DFT results

Crystal  Space group  Case  Method  γ_surf [J/m^2]
La₃Zn₁₁ (112) surface  Immm, no. 71  -  r2SCAN+rVV10  1.32
Ta8Zn  I4/mmm  (210) surface  r2SCAN+rVV10  2.90
O₄Y₂ (201) surface  C2/m, no. 12  -  r2SCAN  1.08
CaGeNaPt₂ (101) surface  Cc, no. 9  -  r2SCAN  0.94
LaNiSb₂ (100) surface  P4/nmm, no. 129  ISPIN = 1  r2SCAN+rVV10  1.03
F₅RbSb (211) surface  P1, no. 1  -  r2SCAN+rVV10  0.29
As₄CdMgSi₂ (110) surface  I4̄, no. 82  -  r2SCAN  0.69
MgRh₃ (001) surface  Imm2, no. 44  -  PBEsol  2.25